Calculated properties

## non-crystalline InGaZnO₄, O atom (bonded to 2 Ga and 1 Zn; to 1 In, 2 Ga and 1 Zn without the defect; 2.62 Å from the defect) at an O vacancy (charge 0; the missing O was bonded to 2 Ga and 1 Zn; nearest metals Ga at 2.3 Å, Zn at 2.7 Å, Ga at 3.1 Å, Ga at 3.2 Å and Zn at 3.5 Å)
r2SCAN results
remark: not checked against measurements; a learned potential made the glass; includes a lasting rearrangement of the glass; with the core hole its sign may differ
O 1s binding energy shift in the initial-state approximation, relative to the O mean in the pristine film: -0.06 eV
initial-state contribution to the O 1s binding energy shift, referenced to the same atom with no defect present: 0.02 eV